NbNi₂TeSe₂ [P2₁/m, #11] / r2SCAN+rVV10 / number of 5p electrons per tellurium atom in filled states 4.2 / E_F-referenced center of mass of the occupied Te 5p partial DOS -3.45 eV / number of 4p electrons per selenium atom in filled states 4.4 / E_F-referenced center of mass of the occupied Se 4p partial DOS -3.83 eV
Cr(SO₄)F [P1̄, #2] / r2SCAN+U / number of 2p electrons per fluorine atom in filled states 5.6 / mean energy of the filled fluorine 2p states measured from the valence band edge -4.09 eV
LaAg₂Zn₅ [Immm, #71] / DFT-r2SCAN / number of 5d electrons per lanthanum atom in filled states 2.7 / E_F-referenced center of mass of the occupied La 5d partial DOS -1.92 eV / number of 4f electrons per lanthanum atom in filled states 0.2 / E_F-referenced center of mass of the occupied La 4f partial DOS -1.50 eV / number of 4d electrons per silver atom in filled states 9.8 / E_F-referenced center of mass of the occupied Ag 4d partial DOS -5.28 eV
CsCoRhF₆ [Imma, #74] / r2SCAN+U / number of 5p electrons per cesium atom in filled states 6.0 / mean energy of the filled cesium 5p states measured from the valence band edge -7.04 eV / number of 3d electrons per cobalt atom in filled states 7.1 / mean energy of the filled cobalt 3d states measured from the valence band edge -2.26 eV / number of 4d electrons per rhodium atom in filled states 7.1 / mean energy of the filled rhodium 4d states measured from the valence band edge -2.09 eV
CsCuPuTe₃ [Cmcm, #63] / r2SCAN+rVV10 / number of 5p electrons per cesium atom in filled states 6.0 / mean energy of the filled cesium 5p states measured from the valence band edge -8.54 eV / number of 3d electrons per copper atom in filled states 9.8 / mean energy of the filled copper 3d states measured from the valence band edge -2.13 eV / number of 6d electrons per plutonium atom in filled states 2.5 / number of 5f electrons per plutonium atom in filled states 5.2
La₂Ga₃Al₅ [P4̄m2, #115] / DFT-r2SCAN / number of 4p electrons per gallium atom in filled states 2.2 / E_F-referenced center of mass of the occupied Ga 4p partial DOS -3.62 eV / number of 3p electrons per aluminum atom in filled states 2.0 / E_F-referenced center of mass of the occupied Al 3p partial DOS -3.61 eV
olivine manganese(II) orthogermanate / r2SCAN+U / number of 3d electrons per manganese atom in filled states 5.2 / mean energy of the filled manganese 3d states measured from the valence band edge -2.39 eV / number of 4s electrons per germanium atom in filled states 0.5 / mean energy of the filled germanium 4s states measured from the valence band edge -8.26 eV / number of 4p electrons per germanium atom in filled states 1.0 / mean energy of the filled germanium 4p states measured from the valence band edge -5.48 eV
La₂FeCo₃ [Cmcm, #63] / DFT-r2SCAN / number of 5d electrons per lanthanum atom in filled states 2.7 / E_F-referenced center of mass of the occupied La 5d partial DOS -2.11 eV / number of 4f electrons per lanthanum atom in filled states 0.2 / E_F-referenced center of mass of the occupied La 4f partial DOS -1.40 eV / number of 3d electrons per cobalt atom in filled states 7.8 / E_F-referenced center of mass of the occupied Co 3d partial DOS -2.05 eV
LaCu₄Zn₈ [I4/mmm, #139] / DFT-r2SCAN / number of 5d electrons per lanthanum atom in filled states 3.3 / E_F-referenced center of mass of the occupied La 5d partial DOS -2.12 eV / number of 4f electrons per lanthanum atom in filled states 0.2 / E_F-referenced center of mass of the occupied La 4f partial DOS -2.08 eV / number of 3d electrons per copper atom in filled states 9.8 / E_F-referenced center of mass of the occupied Cu 3d partial DOS -3.23 eV
Cs₄Hg₃Br₁₀ [I4/mmm, #139] / r2SCAN+rVV10 / number of 5p electrons per cesium atom in filled states 6.0 / E_F-referenced center of mass of the occupied Cs 5p partial DOS -7.21 eV / number of 5d electrons per mercury atom in filled states 10 / E_F-referenced center of mass of the occupied Hg 5d partial DOS -6.09 eV / number of 4p electrons per bromine atom in filled states 5.6 / E_F-referenced center of mass of the occupied Br 4p partial DOS -1.70 eV
CrCuGa2 [P4/mmm] / DFT-r2SCAN / number of 3d electrons per chromium atom in filled states 5.2 / E_F-referenced center of mass of the occupied Cr 3d partial DOS -2.05 eV / number of 3d electrons per copper atom in filled states 9.7 / E_F-referenced center of mass of the occupied Cu 3d partial DOS -3.49 eV / number of 4s electrons per gallium atom in filled states 1.1 / E_F-referenced center of mass of the occupied Ga 4s partial DOS -7.21 eV
Rb2TlYCl6 [P21/c] / r2SCAN+rVV10 / number of 3p electrons per chlorine atom in filled states 5.6 / mean energy of the filled chlorine 3p states measured from the valence band edge -1.63 eV
Sn₃GeS₄ [Pm, #6] / r2SCAN+rVV10 / number of 3p electrons per sulfur atom in filled states 4.6 / mean energy of the filled sulfur 3p states measured from the valence band edge -3.42 eV
Rb₃Ge₂TaO₈ [P3̄m1, #164] / DFT-r2SCAN / number of 5d electrons per tantalum atom in filled states 2.4 / mean energy of the filled tantalum 5d states measured from the valence band edge -4.27 eV / number of 2p electrons per oxygen atom in filled states 5.1 / mean energy of the filled oxygen 2p states measured from the valence band edge -2.30 eV
Ca2ZrPd9 [P4/mmm] / DFT-r2SCAN / number of 4d electrons per zirconium atom in filled states 2.7 / E_F-referenced center of mass of the occupied Zr 4d partial DOS -3.14 eV / number of 4d electrons per palladium atom in filled states 9.4 / E_F-referenced center of mass of the occupied Pd 4d partial DOS -2.49 eV
Sc₄Mg₃ [I4/mmm, #139] / DFT-r2SCAN / number of 3d electrons per scandium atom in filled states 2.0 / E_F-referenced center of mass of the occupied Sc 3d partial DOS -0.89 eV